{"formula": "Y2ScAu2", "sg": "P4/mbm", "case": "neutral Sc vacancy, 30-atom cell, from the pure elements", "xc": "GGA-PBEsol", "E_form [eV]": 1.31}
{"formula": "Cu8Sn", "sg": "I4/mmm, #139", "case": "neutral Sn(Cu) defect (next to 10 Cu and 2 Sn), in the copper-rich limit, using a cell of 27 atoms", "xc": "r²SCAN", "remark": "doubtful", "E_form [eV]": 0.97}
{"formula": "Nb2SC MAX phase", "sg": "P6_3/mmc, #194", "case": "neutral He(i) defect, 32-atom supercell, referenced to the pure elements", "xc": "GGA-PBEsol", "E_form [eV]": 3.17}
{"formula": "Sr2PtZn3Ga4", "sg": "P-4m2, #115", "case": "neutral V(Ga) defect (site 1 of 3), 30-atom supercell, referenced to the pure elements", "xc": "BEEF-vdW", "remark": "doubtful: it includes the strain energy of another functional's geometry", "E_form [eV]": 0.72}
{"formula": "Sc4TiN5", "sg": "I4/mmm, #139", "case": "neutral V(Sc) defect (site 1 of 2), 50-atom supercell, referenced to the pure elements", "xc": "GGA-PBEsol", "E_form [eV]": 6.93}
{"formula": "HfPt6Ag", "sg": "P4/mmm, #123", "case": "neutral V(Hf) defect, 32-atom supercell, referenced to the pure elements", "xc": "PET-OMat-S (machine-learned potential)", "E_form [eV]": 5.55}
{"formula": "BaCuGa3", "sg": "I4mm, #107", "case": "neutral V(Cu) defect, 25-atom supercell, referenced to the pure elements", "xc": "HSE", "remark": "doubtful: it includes the strain energy of another functional's geometry", "E_form [eV]": 0.89}
{"formula": "Sc2ZnVO6", "sg": "P1, #1", "case": "neutral v(O) defect (site 5 of 6), 30-atom supercell, referenced to the pure elements", "xc": "r2SCAN+D3(BJ)", "remark": "doubtful: it includes the strain energy of another functional's geometry", "E_form [eV]": 5.35}
{"formula": "ZnSnSiO5", "sg": "Amm2, #38", "case": "neutral Zn(Sn) defect, 48-atom supercell, referenced to the pure elements", "xc": "WC", "remark": "doubtful: it includes the strain energy of another functional's geometry", "E_form [eV]": 2.04}
{"formula": "Nb2RhCo", "sg": "P4/mmm", "case": "neutral Nb-on-Co antisite, 32-atom cell, from the pure elements", "xc": "PET-OMat-S (machine-learned potential)", "E_form [eV]": 0.88}
{"formula": "Ti5Ta2Pd", "sg": "Fmm2, #42", "case": "neutral O(i) defect, 32-atom supercell, referenced to the pure elements", "xc": "r2SCAN+D3(BJ)", "E_form [eV]": -5.61}
{"formula": "CdRhF6", "sg": "R-3, #148", "case": "neutral V(Cd) defect, 32-atom supercell, referenced to the pure elements", "xc": "r²SCAN", "E_form [eV]": 5.73}
{"formula": "RhPdGa", "sg": "I4mm", "case": "neutral Rh-on-Ga antisite, 27-atom cell, from the pure elements", "xc": "HSE", "remark": "doubtful: it includes the strain energy of another functional's geometry", "E_form [eV]": 2.57}
{"formula": "BaPd2PAs", "sg": "I4/mmm, #139", "case": "neutral V(As) defect, 30-atom supercell, referenced to the pure elements", "xc": "r²SCAN", "E_form [eV]": 2.04}
{"formula": "BaLaAl2Ge2", "sg": "P-3m1, #164", "case": "neutral Al(Ge) defect, 54-atom supercell, referenced to the pure elements", "xc": "r²SCAN", "E_form [eV]": 0.70}
{"formula": "CrCoAl5", "sg": "P4/mmm, #123", "case": "neutral Cr(Co) defect, 28-atom supercell, referenced to the pure elements", "xc": "DFT-LDA", "remark": "doubtful: it includes the strain energy of another functional's geometry", "E_form [eV]": 2.13}
{"formula": "alpha-UB2C", "case": "neutral C(B) defect, 32-atom supercell, referenced to the pure elements", "xc": "GGA-PBEsol", "E_form [eV]": 1.05}
{"formula": "KCaCl3", "sg": "Cmcm, #63", "case": "neutral Cu(i) defect, 30-atom supercell, referenced to the pure elements", "xc": "r²SCAN", "remark": "doubtful", "E_form [eV]": 4.09}
{"formula": "Hf2Zr3MoN6", "sg": "P31m, #157", "case": "neutral Mo(Hf) defect, 36-atom supercell, referenced to the pure elements", "xc": "HSE", "remark": "doubtful: it includes the strain energy of another functional's geometry", "E_form [eV]": 3.81}
{"formula": "Zr2RuPd", "sg": "P4/mmm, #123", "case": "neutral Ru(Zr) defect, 32-atom supercell, referenced to the pure elements", "xc": "GGA-PBEsol", "E_form [eV]": 1.15}
{"formula": "Sr2MgPd4Sb3", "sg": "P-4m2", "case": "neutral Sb vacancy (4-fold site), 30-atom cell, from the pure elements", "xc": "PET-MAD-S 1.6 (machine-learned potential)", "remark": "doubtful: the cell's symmetry or starting geometry may have kept it from a lower structure", "E_form [eV]": 3.51}
{"formula": "alpha-NbO2", "case": "neutral V(O) defect (site 4 of 4), in the niobium-rich limit, using a cell of 48 atoms", "xc": "r²SCAN", "E_form [eV]": 1.94}
{"formula": "NbRhCu4", "sg": "F-43m, #216", "case": "neutral V(Cu) defect, 24-atom supercell, referenced to the pure elements", "xc": "GGA-PBEsol", "E_form [eV]": 0.94}
{"formula": "SrYAl4", "sg": "F-43m, #216", "case": "neutral Sr(i) defect, 24-atom supercell, referenced to the pure elements", "xc": "r²SCAN", "E_form [eV]": 5.61}
{"formula": "Zr3Pt4Si4", "sg": "Immm", "case": "neutral Si-on-Zr antisite (13-fold site), 33-atom cell, from the pure elements", "xc": "r²SCAN", "E_form [eV]": 4.14}
{"formula": "Al3PAsSb", "sg": "C2221", "case": "neutral Sb vacancy, 24-atom cell, from the pure elements", "xc": "LAK", "remark": "doubtful: it includes the strain energy of another functional's geometry", "E_form [eV]": 3.57}
{"formula": "Ti2WCu", "sg": "P4/mmm, #123", "case": "neutral O(i) defect, 32-atom supercell, referenced to the pure elements", "xc": "r2SCAN+rVV10", "E_form [eV]": -4.00}
{"formula": "In2Ga4As5Sb", "sg": "C2, #5", "case": "neutral As(i) defect, 24-atom supercell, referenced to the pure elements", "xc": "r2SCAN+D3(BJ)", "remark": "doubtful: it includes the strain energy of another functional's geometry", "E_form [eV]": 2.70}
{"formula": "HfSiC2", "sg": "P3m1, #156", "case": "neutral V(Hf) defect (site 2 of 4), 48-atom supercell, referenced to the pure elements", "xc": "PET-OMAD-S+D3(BJ) (machine-learned potential)", "E_form [eV]": 7.99}
{"formula": "Mg3Ag12Al", "sg": "P4/mmm, #123", "case": "neutral V(Mg) defect (site 2 of 2), 32-atom supercell, referenced to the pure elements", "xc": "MACE-MPA-0 (machine-learned potential)", "E_form [eV]": 1.43}
{"formula": "RhPt2Cu5", "sg": "I4/mmm, #139", "case": "neutral Cu(Pt) defect, 32-atom supercell, referenced to the pure elements", "xc": "HSE", "remark": "doubtful: it includes the strain energy of another functional's geometry", "E_form [eV]": 0.18}
{"formula": "Si5Ge3Sn2", "sg": "Imm2, #44", "case": "neutral V(Ge) defect (site 3 of 3), 30-atom supercell, referenced to the pure elements", "xc": "DFT-LDA", "remark": "doubtful: it includes the strain energy of another functional's geometry", "E_form [eV]": 3.22}